First-principles data

At the HSE06 level, Ba4MgCuGe4O14 (P-4) (remark: doubtful: it includes the strain energy of another functional's geometry) shows a mixing enthalpy with respect to P-421m Ba2CuGe2O7 and P-421m Ba2MgGe2O7 of 0.553 meV per atom.